DFT results

With r²SCAN, we obtain for Ba4Au3Sn (Pmm2) (remark: metallic, and in good metals electrons carry most of the heat) a bulk-to-shear modulus ratio of 2.69, a longitudinal wave velocity of 2.55 km/s, a shear sound velocity of 1.27 km/s, a Debye sound velocity vD of 1.43 km/s, a Debye temperature of 130 K and a κL,min of 0.26 W/m·K.
Calculations on Rb2LiIrH6 (No. 164) with r²SCAN yield a hole eff. mass (ab plane) of 28 mₑ and a hole effective mass along the c axis of 27 mₑ.
Calculations on TlBaBr3 (No. 63) with r²SCAN+rVV10 shifted to the HSE06 gap yield a static refractive index n(0) of 1.91, an optical dielectric constant of 3.64, a n(589 nm) of 1.96, a long-wavelength Δn of 0.060, a birefringence Δn at 589 nm of 0.067 and a νd of 23.
With r²SCAN+rVV10, we obtain for C9H9N3O4 (No. 2) an electron effective mass in a direction tilted 12 degrees from the a axis of 4.0 mₑ, an electron effective mass along an axis tilted 17 degrees from [1−10] of 7.2 mₑ and an electron mass 3° off the ab-plane normal of 41 mₑ.
Calculations on SrAg2BS4 (No. 121) with r²SCAN yield a bulk modulus B0 of 64 GPa.
With r²SCAN+rVV10, we obtain for La4Te3S4 (No. 12) a calculated minimum direct energy gap of 2.05 eV and a calculated Eg (with SOC) of 1.91 eV.
Calculations on Cu2In2Te3S (C2) with r²SCAN+rVV10 yield a C11 of 86.1 GPa, a C12 of 47.4 GPa, a C13 of 36.7 GPa, a C22 of 75.1 GPa, a C23 of 48.1 GPa and a C33 of 87.6 GPa.
With r²SCAN, we obtain for V2Ru3Rh3 (No. 47) a small-sphere absorption in water over the 400–700 nm range of 5.7 μm²/μm³ and a small-sphere absorption in water over the 700–1350 nm range of 2.4 μm²/μm³.
With r²SCAN, we obtain for ferroelectric RbH2PO4 (Fdd2) an O 2p orbital occupancy per atom of 5.1 and a barycentre of the filled part of the O 2p band referenced to the valence band edge Ev of -2.49 eV.
With HSE, we obtain for C12H12B2F4N4O (No. 4) a calculated minimum direct energy gap of 3.07 eV and a calculated Eg (with SOC) of 2.87 eV.
With r²SCAN, we obtain for Fe5Co (No. 2) a volume per atom of 11.5 Å3/atom.
Calculations on In4PbBi3 (No. 140) with r²SCAN+rVV10 yield an In 5s orbital occupancy per atom of 1.4, an occupied In 5s band center relative to the Fermi level of -4.50 eV, an In 5p orbital occupancy per atom of 1.6, a Pb 6s orbital occupancy per atom of 1.8, an occupied Pb 6s band center relative to the Fermi level of -7.96 eV and a Pb 6p orbital occupancy per atom of 2.0.